First-principles data

Task: estimate the rev-vdW-DF2 on r2SCAN+rVV10 geometries result for one NO molecule in Si36F8O68 model of FSG (SiOF) containing 7 atom % F (most stable site in a single supercell, center 3.12 Å from the nearest unperturbed host atom, shortest guest–host distance d(N–O) = 2.91 Å) (remark: not checked against measurements; the glass is a bond-switching model; the search can miss sites where the gas takes an electron or reacts).
Answer: solution energy (relative to the free gas, negative if bound) -0.31 eV

Task: estimate the r2SCAN+rVV10 result for an isolated slab with 5 metal-atom layers built from bulk P42/nmc ZrO2 in the (101) orientation (planes indexed using lattice constants 3.6, 3.6, 5.2 Å, after adsorption of 4 H2O on each face of the 45 Å² cell) (remark: not checked against measurements).
Answer: mean interplanar spacing of cation planes 1 and 2 over both film surfaces, indexed from each surface inwards 2.990 Å and mean interplanar spacing of cation planes 2 and 3 over both film surfaces, indexed from each surface inwards 2.971 Å

Q: What does r2SCAN-D4//ωB97X-D3(BJ) give for gaseous MoEtCl3⁻ (quartet, anion of: trichloro(ethyl)molybdenum) (remark: the doublet is spin-contaminated, so the true gap may differ much)?
A: The electronic energy of the doublet relative to the quartet is 0.57 eV.

Q: What does DFT-PBEsol give for polar orthorhombic (Pca21) HfO2 with Al on 12.5% of the cation sites and compensating vacancies on 3.12% of the O sites (stress-free, one quasi-random Hf28Al4O62 cell) (remark: not checked against measurements; a more distorted form of the stress-free polar phase is lower; uncertain, as one strain is very soft)?
A: The Hill-averaged bulk modulus is 161 GPa and the G_H is 81 GPa.